WMoO$_{6}$ in R3m ([0001] axis strained uniaxially by +1%) was studied in mBEEF, where its calculated band-gap energy equals 2.50 eV.